Task: estimate the DD-PBE0 on HSE06 geometries result for F on O's site next to N on O's site in α-Al2O3 [R-3c] (charge +1, spin 1/2, about C1 symmetry, nucleus: Al with 5 O at 1.87 to 1.99 Å and 1 N at 1.93 Å, 1.93 Å from the atom with the most spin).
Answer: e²qQ/h of ²⁷Al -3.48 MHz and spin density integrated over the atom's Voronoi cell 0.005 electrons

Q: What does DD-PBE0 on HSE06 geometries give for Mg on Al's site next to Ti on Al's site in wurtzite AlN [P63mc] (charge -1, spin 1/2, about Cs symmetry, nucleus: Al with 4 N at 1.84 to 1.90 Å, 3.12 Å from the atom with the most spin, mean of 2 alike)?
A: The e²qQ/h of ²⁷Al is 3.10 MHz and the spin density integrated over the atom's Voronoi cell is 0.002 electrons.